{"compound": "Li3ScPu2Te6", "space_group": "C2/m", "method": "r2SCAN+rVV10 shifted to the HSE06 gap", "zero-frequency electronic refractive index": 2.77, "high-frequency dielectric constant": 7.69, "589 nm refractive index": 3.19, "double refraction at long wavelengths": 0.211, "birefringence Δn at 589 nm": 0.395, "photon energy at which the direct absorption coefficient reaches 1 μm⁻¹ [eV]": 1.96}
{"compound": "Mo2NiRh6", "space_group": "C2/m", "method": "DFT-r2SCAN", "mean Bader effective charge QB of Mo [e]": 1.00, "mean Bader effective charge QB of Ni [e]": -0.03, "mean Bader effective charge QB of Rh [e]": -0.33}
{"compound": "BaCu4TiO(PO4)4", "space_group": "P4/nmm", "method": "DFT-r2SCAN", "m*_DOS (electrons) [m₀]": 8.9, "conduction band effective density of states Nc at room temperature [cm^-3]": 6.7e+20, "spacing of the two lowest conduction bands in the spin channel of the CBM [eV]": 0.00, "effective hole mass [m₀]": 16, "mdh* [m₀]": 10, "effective density of states at the valence band edge at room temperature [cm^-3]": 8.5e+20}
{"compound": "Pd2Br6Cl", "space_group": "C2/c", "method": "r2SCAN+rVV10", "formation energy [eV/atom]": -0.27}